First-principles data

NiSn (Pnma), -2.25% [001] uniaxial strain, lateral dimensions fixed / PBEsol / electronic DOS in a window of about ±0.2 eV centered on the Fermi energy: 0.284 states/eV per atom / ΔE vs. the undeformed cell: 2.865 meV atom⁻¹ / uniaxial stress (tension positive): -2.602 GPa
PtPdGeSi (P21/m) / r2SCAN / electronic DOS in a window of about ±0.2 eV centered on the Fermi energy: 0.273 states/eV per atom
LaTiAl₂O₆ (R32), in the LaYAl₂O₆ lattice / PBE / electronic DOS in a window of about ±0.2 eV centered on the Fermi energy: 0.310 states/eV per atom / spin polarisation of the electronic states near the Fermi level: 100 % / largest atomic spin magnetic moment: 0.756 Bohr magnetons
CoCuAl (Imma), at 12 GPa / r2SCAN / electronic DOS in a window of about ±0.2 eV centered on the Fermi energy: 0.387 states/eV per atom / spin polarisation of the electronic states near the Fermi level: 18.95 % / largest atomic spin magnetic moment: 1.235 Bohr magnetons
In5Sn (R32), +2% biaxial strain in the (0001) plane, other dimensions held / PBE+SOC (remark: doubtful: the k-mesh, or the interpolation on it, may be too coarse) / electronic DOS in a window of about ±0.2 eV centered on the Fermi energy: 0.532 states/eV per atom
WTiO₄ (Cmmm), uniaxial strain ∥ [010]: +3% / PBEsol / electronic DOS in a window of about ±0.2 eV centered on the Fermi energy: 0.580 states/eV per atom / ΔE vs. the undeformed cell: 11.69 meV atom⁻¹ / uniaxial stress (tension positive): 11.75 GPa
Nb₃V₂N₅ (Amm2), -1% (100) biaxial strain / PBE / electronic DOS in a window of about ±0.2 eV centered on the Fermi energy: 0.135 states/eV per atom
GaGe₂InTe₅ (P3m1) / rev-vdW-DF2 / electronic DOS in a window of about ±0.2 eV centered on the Fermi energy: 0.350 states/eV per atom